Within LDA, Ir3Pd2 (I4/mmm) is found to have a N(E) within ~0.2 eV of E_F of 1.403 states/eV per atom.